Computed values

Compound	Space group	Case	Method	E_surf [J/m²]
FeB2	Pnma	(101) surface, no spin	DFT-PBEsol	3.20